Simulation summary

## Ru2CuAl6 [C2/c]
OFR2 results
remark: doubtful: it includes the strain energy of another functional's geometry
energy of formation: -0.28 eV/atom

## C8H4N2O2 [#14]
optPBE-vdW results
remark: doubtful: it includes the strain energy of another functional's geometry
energy of formation: -0.18 eV/atom

## Be4CdSnS6 [#10]
optB86b-vdW results
remark: doubtful: it includes the strain energy of another functional's geometry
energy of formation: -0.59 eV/atom

## ScPbIO6 [P312]
DFT (PBEsol) results
energy of formation: -1.58 eV/atom

## Tl2SCl4Br2 [#139]
r2SCAN meta-GGA results
energy of formation: -0.64 eV/atom

## LuHBrI [#164]
DFT-LDA results
energy of formation: -1.62 eV/atom

## Cd3HgS4 [#25]
HSE06 hybrid DFT results
energy of formation: -0.61 eV/atom

## HfSn2Te6 [#12]
MS1 results
remark: doubtful: it includes the strain energy of another functional's geometry
energy of formation: -0.30 eV/atom